Within DFT-HSE06, non-crystalline GeTeS (atomic ratio Ge:Te:S = 38:44:18) (remark: a learned potential made the glass) is found to have a computed gap without tail states of 1.422 eV.
Within r²SCAN+D3, non-crystalline SiTeSe (atomic ratio Si:Te:Se = 15:32.3:52.7) (remark: a learned potential made the glass) is found to have a computed gap without tail states of 1.303 eV.
Within DFT-HSE06, non-crystalline GeSiSe (atomic ratio Ge:Si:Se = 27:18:55) (remark: a learned potential made the glass) is found to have a computed gap without tail states of 2.150 eV.
Within DFT-HSE06, non-crystalline SiSbTeS (atomic ratio Si:Sb:Te:S = 8:16:54.7:21.3) (remark: a learned potential made the glass) is found to have a computed gap without tail states of 1.415 eV.
Within r²SCAN+D3, non-crystalline AsSe (atomic ratio As:Se = 51:49) (remark: a learned potential made the glass) is found to have a computed gap without tail states of 1.614 eV.
Within r²SCAN+D3, amorphous Sb16Ga11Te56.2Se16.8 (remark: a learned potential made the glass) is found to have a computed gap without tail states of 1.047 eV.
amorphous As33Si15Ge6Se46 was studied in r²SCAN+D3 (remark: a learned potential made the glass), where its computed gap without tail states equals 1.733 eV.
Within r²SCAN+D3, non-crystalline SiAsSbTe (atomic ratio Si:As:Sb:Te = 13:31:15:41) (remark: a learned potential made the glass) is found to have a computed gap without tail states of 1.116 eV.